First-principles data

formula & symmetry & experiment & method & remark & result \\
\hline
tetragonal RuV & P4/mmm, no. 123 & RuV (CsCl type, Pm-3m): band gap = 0 eV (a metal, no gap) & HISS+SOC & - & calculated electronic band gap 0.00 eV \\
monoclinic MnHg$_2$CdS$_4$ & Cm, no. 8 & - & DFT (LDA) & not the ground state & total magnetic moment per atom 0.62 Bohr magnetons per atom \\